Computed values

GLLB-SC predicts that SrCa2NAs in P4/mmm (on the lattice of SrCa2NSb) has a computed band gap E_g of 1.71 eV.

DD-r2SCANH gives cadmium(II) selenide in P42/mnm (on the lattice of CdS) a computed band gap E_g of 2.46 eV. Measurements on unstrained CdSe (hexagonal (α)) find a band gap of 1.7 eV (direct).

DFT-HSE06 predicts that K2CaH3F in Immm has a computed band gap E_g of 4.43 eV.

HISS predicts that Tl2AgRhH6 in P-3m1 has a computed band gap E_g of 2.59 eV.

DFT-HSE06 gives LaScPd2Ga2 in P-3m1 a computed band gap E_g of 0.00 eV.

DD-r2SCANH gives Sr2MnSnO6 in I4/m (+2.4% biaxial strain in the (001) plane, other dimensions held) a computed band gap E_g of 1.76 eV.

N12-SX gives MgHfO3 in R-3 a computed band gap E_g of 6.90 eV.

mBJ gives dicalcium stannate in Pbam a computed band gap E_g of 4.79 eV. As measured, Ca2SnO4 (Pbam) has a band gap of 5.05 eV.

r2SCAN+SOC gives MgHgTe2 in Pmn21 (at 3 GPa) a computed band gap E_g of 1.02 eV.

HSE06+D3(BJ) gives ordered In1.5Al0.5Te3 in Cm a computed band gap E_g of 0.23 eV.

B1WC gives ordered HgS0.75Te0.25 in P-4m2 (on the lattice of Cd4S3Te) (remark: doubtful: the k-mesh, or the interpolation on it, may be too coarse) a computed band gap E_g of 0.42 eV.

r2SCAN+D3(BJ)-ATM predicts that HgHfCl6 in R-3 (+4.5% uniaxial strain along [0001]) has a computed band gap E_g of 2.51 eV.

WC predicts that Hf2NbRh6Zn3 in Immm has a computed band gap E_g of 0.00 eV.

DFT-PBEsol predicts that CdHg2Se2Te in Imm2 (on the lattice of MgHg2Se2Te) has a computed band gap E_g of 0.00 eV.

DFT-HSE06 gives Cd4Pt2InAl in P-6m2 a computed band gap E_g of 0.00 eV.

DFT-HSE06 predicts that CrNiIrPt in Pmmm has a computed band gap E_g of 0.00 eV.